First-principles data

PbMgKCs (space group Amm2, no. 38)
functional: HSE
remark: doubtful: the gap is so narrow that the bands may be crossed or inverted
computed band gap E_g: 0.07 eV